First-principles data

scalar-relativistic r2SCAN run on an isolated pair of neutral F and Na atoms, lowest electronic state found finished: HOMO level at 0.35 Å separation = -5.76 eV, HOMO level at 0.4 Å separation = -4.88 eV, HOMO level at 0.45 Å separation = -4.43 eV, HOMO level at 0.5 Å separation = -4.19 eV, HOMO level at 0.6 Å separation = -3.97 eV, HOMO level at 0.7 Å separation = -3.87 eV
scalar-relativistic r2SCAN run on single gas-phase pair of neutral Ca and Ti atoms, lowest electronic state found finished: HOMO level at 1.1 Å separation = -3.54 eV, HOMO level at 1.2 Å separation = -2.85 eV, HOMO level at 1.3 Å separation = -2.43 eV, HOMO level at 1.4 Å separation = -2.20 eV, HOMO level at 1.5 Å separation = -2.11 eV, HOMO level at 1.6 Å separation = -2.11 eV
scalar-relativistic r2SCAN run on an isolated pair of neutral Zn and W atoms, lowest electronic state found finished: HOMO level at 0.35 Å separation = -5.64 eV, HOMO level at 0.4 Å separation = -6.56 eV, HOMO level at 0.45 Å separation = -5.87 eV, HOMO level at 0.5 Å separation = -5.22 eV, HOMO level at 0.6 Å separation = -4.17 eV, HOMO level at 0.7 Å separation = -4.86 eV
scalar-relativistic r2SCAN run on single gas-phase pair of neutral Li and Fe atoms, lowest electronic state found finished: HOMO level at 0.3 Å separation = -5.35 eV, HOMO level at 0.35 Å separation = -5.13 eV, HOMO level at 0.4 Å separation = -4.61 eV, HOMO level at 0.45 Å separation = -4.18 eV, HOMO level at 0.5 Å separation = -3.86 eV, HOMO level at 0.6 Å separation = -3.53 eV